Rh2Pd3 [R-3m], at 6 GPa by SG4 => density of states within about 0.2 eV of the Fermi level 1.661 states/eV per atom
Cs2TaOBr5 [I4mm] by LDA => energy of formation -2.08 eV/atom
Cu3Y3SeS5 [P31m] by HSE => volume 21.1 Å³/atom
V2Ba3O7 [I4/mmm] by PET-OMat-S (machine-learned potential) => elastic constant C44 32.90 GPa, Poisson's ratio (Hill average) 0.287, longitudinal speed of sound in a polycrystal 5.260 km/s, transverse speed of sound in a polycrystal 2.875 km/s, elastic Debye temperature 390.3 K
IrTi2 [Fd-3m], -1.2% biaxial strain in the (111) plane by GGA-PBEsol => density of states within about 0.4 eV of the Fermi level 1.240 states/eV per atom, energy relative to the unstrained cell 3.513 meV/atom, mean in-plane stress, positive in tension -2.831 GPa
La2AsBr2 [P-3m1] by rev-vdW-DF2 => energy of formation -1.96 eV/atom
In5AlP5Bi [P3m1] by PBEsol+D3(BJ) (remark: doubtful: it includes the strain energy of another functional's geometry) => energy of formation -0.10 eV/atom
YbRbBr3 [Pm-3m] by MACE-MPA-0 (machine-learned potential) (remark: without LO-TO splitting) => top optical phonon 145 cm-1